compound & system & method & remark & 0 K thermochemical threshold energy [eV] \\
\hline
the gas-phase dissociative electron attachment e⁻ + Al(OH)3 → Al(OH)2 + OH⁻ & - & B2GP-PLYP-D3(BJ)//ωB97X-D3(BJ) & not checked against measurements & 3.76 \\
electron-impact dissociative attachment of POI2 gas forming PI2 and O⁻ & - & ωB97M-V//ωB97X-D3(BJ) & not checked against measurements & 3.38 \\
the gas-phase dissociative electron attachment e⁻ + BFCl2 → BCl2 + F⁻ & - & CCSD(T)//ωB97X-D3(BJ) & not checked against measurements & 3.75 \\
the gas-phase ion-pair formation e⁻ + RuOF3 → RuOF2⁺ + F⁻ + e⁻ & - & r²SCAN-D4//ωB97X-D3(BJ) & not checked against measurements; a ground state's spin is unsure & 10.37 \\
dissociative electron capture by gaseous Si3H8 to form the Si2H5⁻ anion and neutral SiH3 & - & ωB97M-V//ωB97X-D3(BJ) & not checked against measurements & 1.35 \\
gas-phase dissociative ionization e⁻ + In(iPr-fmd)2 → In(iPr-fmd) + iPr-fmd⁺ (rearranged) + 2 e⁻ & iPr-fmd: N,N'-diisopropylformamidinato & ωB97M-V//ωB97X-D3(BJ) & not checked against measurements & 7.18 \\
NC4H8⁻ + Si DEA channel of gaseous Si(NC4H8) & ligand: pyrrolidino & ωB97M-V//ωB97X-D3(BJ) & not checked against measurements & 3.38 \\
gas-phase dissociative electron attachment e⁻ + InHMe → InH + CH3⁻ & - & ωB97M-V//ωB97X-D3(BJ) & not checked against measurements & 1.10 \\